[r2SCAN+rVV10] TlSrI3 (Cmcm, No. 63): energy of formation = -1.46 eV per atom
[r2SCAN+rVV10] ScCoGeH2 (Cm, No. 8), non-spin-polarized: energy of formation = -0.43 eV per atom
[GGA-PBE] Na3AsS3 (R3c): energy of formation = -0.85 eV per atom
[r2SCAN+rVV10] D03 PrMg3: energy of formation = -0.15 eV per atom [experimental value: formation enthalpy -46.7 kJ/mol]
[r²SCAN] Ba2PbBiO6 (Fm-3m, No. 225): energy of formation = -1.95 eV per atom
[GGA-PBE] AgAu2InI6 (I-4, No. 82): energy of formation = -0.26 eV per atom
[r2SCAN+U] Li2Ni3RuO8 (C2/m, No. 12): energy of formation = -1.34 eV per atom
[r²SCAN] BaP2N4 (Ama2, No. 40): energy of formation = -0.99 eV per atom
[GGA-PBE] SmNiAs (P63/mmc): energy of formation = -1.05 eV per atom
[r²SCAN] NaZn4TlSb4 (I4, No. 79): energy of formation = -0.13 eV per atom
[r²SCAN] NiRhP (P4/nmm, No. 129): energy of formation = -0.71 eV per atom
[r²SCAN] Be8SiAs4 (I-4m2, No. 119): energy of formation = -0.06 eV per atom
[r2SCAN+U] Mn2SnF12 (R-3): energy of formation = -2.48 eV per atom
[r²SCAN] Na3RuO4 (C2/m): energy of formation = -1.60 eV per atom
[r²SCAN] Be2SiC2 (P-4m2): energy of formation = -0.19 eV per atom
[r2SCAN+rVV10] actinium(III) chloride (AcCl3) (P63/m, No. 176): energy of formation = -2.96 eV per atom
[r2SCAN+U] Fe3VO6 (Pna21, No. 33): energy of formation = -1.88 eV per atom
[GGA-PBE] RbCuO (I4/mmm, No. 139): energy of formation = -0.95 eV per atom
[r2SCAN+rVV10] Rb2AgAuCl6 (C2/m, No. 12): energy of formation = -1.32 eV per atom
[HSEsol] ordered Cd0.2Zn0.8Te (I-4, No. 82): energy of formation = -0.57 eV per atom
[HSEsol] WI2Cl4 (C2/m, No. 12): energy of formation = -0.59 eV per atom
[GGA-PBE] RbMnCl4 (R-3): energy of formation = -1.38 eV per atom
[r²SCAN] copper manganite (CuMn2O4) (R-3m, No. 166): energy of formation = -1.70 eV per atom
[r²SCAN] Yb4ScAlSi4 (P4/m): energy of formation = -0.67 eV per atom
[r²SCAN] NaMn2FeO6 (Pmc21, No. 26): energy of formation = -1.85 eV per atom
[r²SCAN] Ag2Ta4O11 (R32, No. 155): energy of formation = -2.57 eV per atom
[r2SCAN+rVV10] BiMgO2I (P4mm, No. 99): energy of formation = -1.77 eV per atom
[r²SCAN] LaCo5 (Cmmm, No. 65): energy of formation = 0.04 eV per atom
[r²SCAN] Li9Sn2Si (P3m1, No. 156): energy of formation = -0.35 eV per atom
[r2SCAN+rVV10] TlYSe2 (R-3m, No. 166): energy of formation = -1.61 eV per atom
[GGA-PBEsol] Cs2Cr3ThO12 (R32, No. 155): energy of formation = -2.24 eV per atom
[r²SCAN] V3O7 (P63/m): energy of formation = -2.49 eV per atom [experimental value: V3O7 (C2/c): formation enthalpy -2327.9 kJ/mol (298 K)]